Simulation summary

| crystal | space group | case | theory | remark | result | measured |
|---|---|---|---|---|---|---|
| SrBaNBr | R-3m | - | PET-MAD-S 1.6+D3(BJ) (machine-learned potential) | - | incompressibility 45 GPa | - |
| TaCu5 | P-62m | - | EAM (force field) | - | incompressibility 134 GPa | - |
| ecandrewsite (ZnTiO3) | - | - | HSE06 | doubtful: it includes the strain energy of another functional's geometry | formation enthalpy -2.54 eV atom⁻¹ | formation enthalpy = -309.1 kcal/mol, or -2.681 eV/atom (298 K) |
| BaZnOTe | P3m1 | - | r2SCAN | without LO-TO splitting | maximum zone-center phonon frequency (no LO-TO splitting) 517 1/cm | - |
| MgCN2 | R-3m | - | PBEsol | - | atomic volume 10.8 Å3/atom | - |
| MgTlP | P4/nmm | - | LDA | doubtful: it relaxed to a cell whose proportions differ from the given one's by over 8% | atomic volume 21.9 Å3/atom | - |
| SrGaSn3 | I4mm | - | HSE06 | - | computed band gap 0.00 eV | - |
| SnTiGe2Te2 | P4mm | +1.2% uniaxial strain along [001] | PBEsol | - | N(E) within ~0.2 eV of EF 0.438 states/eV per atom; strain energy per atom 0.730 meV/atom; applied uniaxial stress (σ > 0 for tension) 0.847 GPa | - |
| TiPtAl2 | Fm-3m | - | PBEsol | - | net magnetic moment μ 0.52 Bohr magnetons per atom | - |
| Cd4SSe3 | Pm | under biaxial strain of -1.6% in the (001) plane | GW (G₀W₀@HSE06) | - | computed band gap 1.77 eV | - |
| Ti2CdC | P63/mmc | - | SG4 | - | formation enthalpy -0.60 eV atom⁻¹ | - |
| NaBeAs | P63/mmc | - | HSE06 | - | computed band gap 1.98 eV | - |
| Ni2AgIn | P4/mmm | - | r2SCAN | without LO-TO splitting | maximum zone-center phonon frequency (no LO-TO splitting) 226 1/cm | - |
| TiMoSiC3 | P3m1 | - | r2SCAN | - | atomic volume 12.1 Å3/atom | - |
| AgBiO2 | C2/m | - | HSE06 | - | highest phonon frequency at q = 0 for the cell used in the calculation 605.2 1/cm | - |
| InAl2P3 | I-4m2 | at p = 8 GPa | HSE06 | - | computed band gap 2.10 eV | - |